First-principles data

At the r²SCAN level, the (151) surface plane of BiSnLa (Cmcm) shows a surface energy of 0.83 J/m².
At the r²SCAN level, the (110) surface plane of Sc₂RbF₇ (Cmmm) shows a surface energy of 0.37 J/m².
At the r²SCAN+rVV10 level, the (11-23) surface plane of ordered MgTe₀.₂₅Se₀.₇₅ (R3m) shows a surface energy of 0.68 J/m².
At the r²SCAN level, the (123) surface plane of MnAg₂GeS₄ (I-4) (remark: may be polar) shows a surface energy of 0.55 J/m².